formula, symmetry, method, result, observed
WAs, P6_3mc, SCAN, average DOS within approximately ±0.2 eV of the Fermi level 0.887 states/eV per atom; ⟨vF⟩ 3.733 10⁵ m/s, -
C54-TiSi2, -, r2SCAN meta-GGA, average DOS within approximately ±0.2 eV of the Fermi level 0.342 states/eV per atom; Tm 1724 K, melting point = 1500 °C (congruent)